DFT results

[HSE06] TiMoAlC (space group P63mc), (11-20) surface, 7.5 Å film (remark: doubtful: it includes the strain energy of another functional's geometry): specific surface energy = 2.75 J m⁻²
[r2SCAN] CrMoV2 (space group P4/mmm, No. 123), neutral vacant Cr site (Va_Cr), 32-atom cell, from the pure elements: energy of formation = 2.96 eV
[PBEsol] GeC2N4 (space group Pn-3m, No. 224) (remark: doubtful: the cell is unstable against strain in DFT): C11 = 86.09 GPa, C12 = 100.4 GPa, C44 = -18.96 GPa
[MACE-MPA-0 (machine-learned potential)] orthorhombic perovskite NbKO3, neutral Nb-on-K antisite (Nb_K), 30-atom cell, from the pure elements: energy of formation = 2.71 eV
[HSE06] Rh7Ru (space group Fm-3m, No. 225), neutral interstitial O (O_i), 32-atom cell: density of states within about 0.4 eV of the Fermi energy = 0.891 states/eV per atom
[PBEsol] NbZrHf2N4 (11-20) surface (space group R-3m, No. 166), 6.3 Å film: specific surface energy = 2.83 J m⁻²
[r²SCAN+rVV10] Hf15Te11Br (space group Cm): density of states within about 0.4 eV of the Fermi energy = 0.518 states/eV per atom
[r²SCAN+rVV10] ZnMnAsO (space group P4mm) (remark: doubtful): density of states within about 0.4 eV of the Fermi energy = 0.326 states/eV per atom